Q: What does DFT-PBEsol give for In3ZnSbTe4 [P1, triclinic]?
A: The mean electron effective mass is 0.06 electron masses.

Task: estimate the MACE-MPA-0 (machine-learned potential) result for Ba4Ge3O10 [I4/mmm] (remark: without LO-TO splitting).
Answer: highest zone-center phonon frequency 536 cm⁻¹

Task: estimate the AM05 result for Co2NbSi2 (cobalt niobium silicide) [I4/mmm, tetragonal].
Answer: volume 12.5 Å³ per atom

Q: What does DFT-HSE06 give for Cd4HgSe4Te [Imm2, orthorhombic] (in the unit cell of HgZn4Se4Te) (remark: without LO-TO splitting)?
A: The highest zone-center phonon frequency is 242 cm⁻¹.